Calculated properties

compound	symmetry	case	functional	result	measured
La8Zr5Tc3O28	R-3m	-	r2SCAN	largest atomic moment 1.74 μB; magnetisation 0.00 T; lead of parallel spins over the best other order -38 meV per magnetic atom	-
Bi2CoTe5	I4/mmm	-	r2SCAN+rVV10	magnetic moment 0.0 μB per atom	-
Mo6Fe5BeB6	Pmn21	double counting: fixed, bands: r2scan, kelvin: 600	r2SCAN+DMFT at 600 K with a fixed double counting	magnetic ions' share of the states at the poorer edge of the gap by DMFT, taken as 0 if there is no gap or a wide band sets it 0.00 %	-
BaCu2O3	Pnma	-	r2SCAN+U	formation energy -1.5 eV per atom	-
Ba2VP4	I-42d	-	r2SCAN	formation energy -0.9 eV per atom	-
(21-37) Fe5Co2 surface	R-3m	-	r2SCAN	work function 4.2 eV	-
Al2CO (aluminum monoxycarbide)	I-42d	-	r2SCAN	density 3.05 g/cm³; energy above competing phases 102 meV/atom; cohesive energy 5.82 eV/atom	Al2CO (wurtzite, P63mc): density 3.09 g/cm³ (X-ray density)
LaYFeVO6	P21	-	r2SCAN+U	formation energy -3.0 eV per atom	-
YMn2Cu2As2Te2	P-3m1	-	r2SCAN	calculated band gap 0.0 eV	-
(0001) Co4Ni surface	P63/mmc	-	r2SCAN	work function 4.9 eV	-
BaYCuFeO5	I4/mmm	-	r2SCAN+U	largest atomic moment 3.69 μB; magnetisation 0.00 T; lead of parallel spins over the best other order -176 meV per magnetic atom	-
YCuSe2	P3m1	-	derived from the RPA on the volume (on r2SCAN's orbitals)	density by the RPA 5.71 g/cm³	YCuSe2 (trigonal, P-3): density 5.57 g/cm³ (X-ray)